Calculated properties

[PET-MAD-S 1.6 (machine-learned potential)] Ga1 Pd1 Rh2 [I4/mmm] (remark: without LO-TO splitting): maximum zone-center phonon frequency (no LO-TO splitting) = 240 cm⁻¹
[PET-MAD-S 1.6+D3(BJ) (machine-learned potential)] At2 Cs2 K2 O1 [I4/mmm], lattice fixed to that of Cs2Rb2OAt2: lowest zone-centre optic mode frequency (negative when imaginary) = 28.74 cm⁻¹
[PET-MAD-S 1.6 (machine-learned potential)] Mg2SiTe4 [I-42m]: lowest zone-centre optic mode frequency (negative when imaginary) = 44.90 cm⁻¹, average lattice thermal conductivity at 300 K = 2.609 W/(m·K), κ_L perpendicular to c at 300 K = 2.300 W/(m·K), κ_ph ∥ c at 300 K = 3.227 W/(m·K), average κ_L at 300 K (isotopically pure) = 2.660 W/(m·K)
[r2SCAN meta-GGA] Ir5 Ni1 [P4/mmm] (remark: without LO-TO splitting): maximum zone-center phonon frequency (no LO-TO splitting) = 253 cm⁻¹
[DFT (PBEsol)] Cu4 Hf1 Zr1 [F-43m]: E_form = -0.08 eV/atom
[rSCAN] HfAgZn2 [F-43m]: atomic volume = 16.5 Å^3/atom
[DFT (PBEsol)] osmium disilicide [Fm-3m]: DOS within ~0.2 eV of E_F = 0.649 states/eV per atom, Fermi velocity averaged over the Fermi surface = 6.389 10⁵ m/s
[r2SCAN meta-GGA] ZrAgAl2 [P4/mmm]: atomic volume = 17.6 Å^3/atom
[DFT (PBEsol)] SrLaAg2Sb2 [P-3m1]: atomic volume = 26.7 Å^3/atom
[DFT-LDA] In4GaBSb6 [C222]: DOS within ~0.4 eV of E_F = 0.095 states/eV per atom
[rVV10] MoVS3Se [P3m1]: atomic volume = 18.9 Å^3/atom
[PBEsol+DMFT] iron tetraboride [Immm]: maximum dynamically screened moment of a d shell in the paramagnetic state = 0.000 μB, maximum short-time (τ = 0) d-shell moment = 1.566 μB, m*/m_band = 1.089
[PET-OMat-S (machine-learned potential)] TaNb3AsSb3 [Pmm2] (remark: without LO-TO splitting): maximum zone-center phonon frequency (no LO-TO splitting) = 244 cm⁻¹
[PET-OMat-S (machine-learned potential)] Cs2 F5 Mo1 [P4/mmm], (001) biaxial strain, ε = -0.75% (remark: not the ground state; without LO-TO splitting): maximum zone-center phonon frequency (no LO-TO splitting) = 494 cm⁻¹
[DFT (PBEsol)] Al3 In2 Sb5 [I-4m2], under an applied pressure of 1 GPa (remark: without LO-TO splitting): maximum zone-center phonon frequency (no LO-TO splitting) = 326 cm⁻¹
[AM05] RbC [P-62m]: atomic volume = 27.7 Å^3/atom